Computed values

formula  symmetry  system  method  remark  net spin moment of the cell [μB]  largest spin moment on one atom [μB]
AlFeLa₂O₆  No. 148  neutral aluminum on the iron site, 40-atom cell  BEEF-vdW  not the ground state  15  3.973
FeLiO₃  No. 148  neutral interstitial hydrogen, 40-atom cell  GGA-PBEsol  doubtful  0.333  2.070